First-principles data

With r²SCAN+D4, we obtain for a sheet of Al3BN4 (remark: doubtful: it includes the strain energy of another functional's geometry) an energy of mixing from BN and AlN as such sheets of 203.6 meV/atom.
Calculations on Ga3Sb2P (space group Imm2) with GGA-PBEsol (remark: doubtful: the gap is so narrow that the bands may be crossed or inverted) yield a calculated band gap of 0.12 eV.
With GGA-PBE, we obtain for ReK2ICl5 (space group I4mm) a formation energy of -1.22 eV/atom.
With GGA-PBE, we obtain for the (010) facet of Ga2Te3 (gallium(III) telluride) (space group Cc) (slab thickness = 19.3 Å) an electron affinity of 4.30 eV.